Computed values

* La2MgRh3P4 (space group P-4m2): r2SCAN interband ε2 at 3 eV 12, interband ε2 at 5 eV 8.3
* La2Ga3Ge4 (space group Cmce): r2SCAN interband ε2 at 3 eV 20, interband ε2 at 5 eV 7.5
* Ba2PtIn3 (space group Cm): r2SCAN interband ε2 at 0.5 eV 51, interband ε2 at 0.75 eV 53, interband ε2 at 1 eV 36, interband ε2 at 1.25 eV 29, interband ε2 at 1.5 eV 21, interband ε2 at 2 eV 16
* Mg4Pd (space group I41/a): r2SCAN interband ε2 at 0.5 eV 201, interband ε2 at 0.75 eV 91, interband ε2 at 1 eV 47, interband ε2 at 1.25 eV 29, interband ε2 at 1.5 eV 21, interband ε2 at 2 eV 9.0
* Zr2AsPS2 (space group Imm2): r2SCAN interband ε2 at 3 eV 14, interband ε2 at 5 eV 11
* Zr4C2Sb (space group Cmcm): r2SCAN interband ε2 at 0.5 eV 39, interband ε2 at 0.75 eV 34, interband ε2 at 1 eV 33, interband ε2 at 1.25 eV 25, interband ε2 at 1.5 eV 21, interband ε2 at 2 eV 13
* Sc2SnC (space group P63/mmc): r2SCAN interband ε2 at 0.5 eV 0.83, interband ε2 at 0.75 eV 4.0, interband ε2 at 1 eV 11, interband ε2 at 1.25 eV 18, interband ε2 at 1.5 eV 24, interband ε2 at 2 eV 17
* LaAg2Zn3 (space group P6/mmm): r2SCAN interband ε2 at 3 eV 6.0, interband ε2 at 5 eV 7.3